First-principles data

Task: estimate the PBEsol on HSE06 geometries result for a complex of a La-for-Hf substitution and an In-for-Hf substitution in monoclinic hafnium oxide (q = -1, S = 1/2, approximately C1 symmetry) (remark: this charge is never the stable one).
Answer: total hafnium spin population -0.01 electrons, total indium spin population 0.00 electrons, total lanthanum spin population 0.03 electrons and total oxygen spin population 0.99 electrons

Q: What does HSE06 hybrid DFT give for La on Zr's site next to W on Hf's site in HfZrO4 in Pc (polar orthorhombic phase, Hf and Zr in alternate (001) planes, charge -3, spin 1, about C1 symmetry)?
A: The total hafnium spin population is 0.06 electrons, the total lanthanum spin population is 0.01 electrons, the total oxygen spin population is 0.43 electrons, the total tungsten spin population is 1.54 electrons and the total zirconium spin population is -0.04 electrons.

Q: What does r²SCAN on HSE06 geometries give for a complex of a N-for-O substitution and a Hf-for-Zr substitution in monoclinic zirconia in No. 14 (S = 1/2 center of charge +2 and roughly C1 symmetry, on the O site coordinated by 3 Zr at 2.09 Å on average)?
A: The total hafnium spin population is -0.01 electrons, the total nitrogen spin population is 0.76 electrons, the total oxygen spin population is 0.23 electrons and the total zirconium spin population is 0.01 electrons.

Q: What does DD-PBE0 on HSE06 geometries give for Hf on In's site next to Mg on In's site in bixbyite In2O3 in Ia-3 (charge +1, spin 1/2, on the In site with 6 O at a mean 2.18 Å and the In site with 6 O at a mean 2.19 Å, about C1 symmetry)?
A: The total hafnium spin population is 0.00 electrons, the total indium spin population is -0.03 electrons, the total magnesium spin population is 0.00 electrons and the total oxygen spin population is 1.03 electrons.

Q: What does r²SCAN on HSE06 geometries give for La on Hf's site next to Ti on Hf's site in HfSiO4 in I41/amd (charge +1, spin 1, about C1 symmetry)?
A: The total hafnium spin population is -0.04 electrons, the total lanthanum spin population is 0.01 electrons, the total oxygen spin population is 2.06 electrons, the total silicon spin population is -0.03 electrons and the total titanium spin population is -0.01 electrons.